Simulation summary

compound	symmetry	system	method	remark	result
substrate-free Hf0.5Zr0.5O2 film 8 cation layers thick, cut parallel to the (010) plane of the antipolar Pbca crystal	-	indices based on a 10.0 × 5.2 × 5.1 Å unit cell, layered Hf/Zr ordering, bare surfaces	r²SCAN+rVV10	this method missed its lab check	deviation of the cation interplanar spacing d_7,8 from its bulk value (planes indexed from the higher-vacuum-level surface) -2.5 %
amorphous InGaZnO4 with an areal OH density of 6.9 groups/nm²	-	reaction O-H* + O-SiHCl2* → (O)2SiHCl* + HCl (later ligand exchange; following O-H* + SiHCl3 → O-SiHCl2* + HCl; the grafted Si is bonded to one O of the surface), 1.16 nm² supercell	HSE06-D3(BJ)//r²SCAN+rVV10	not checked against measurements; may be largely strain; one patch of a glass that a learned potential made	reaction energy to the separated products 0.25 eV; energy of reaction to the adsorbed products (desorption not included) -0.23 eV; desorption energy of the volatile product 0.48 eV
gold (Au)	#225	freestanding [111]-oriented nanowire, 0.99 nm in diameter,, 31 atoms in one repeat length	DFT (r2SCAN)	not checked against measurements	energy ΔE above the bulk crystalline phase (T = 0 K) 0.508 eV atom⁻¹; (E − E_bulk)/A at 0 K (A the nominal surface area) 1.14 J m-2
two-atom system of uncharged Zn and Pt in free space	-	lowest-lying state found, measured from the free-atom dissociation limit	scalar-relativistic Hartree-Fock	not checked against measurements	interaction energy at a separation of 0.8 Å 467.7 eV; interaction energy at a separation of 0.9 Å 284.5 eV